Computed values

formula	symmetry	functional	remark	result
orthorhombic POCl3	Pmn21, #31	HSE06+D3	doubtful	mh* (harmonic average over directions) 2.679 m_0
TiHfMn4	P-3m1	DFT-HSE06	-	mean density of states in a window of roughly ±0.4 eV centred on EF 0.619 states/eV per atom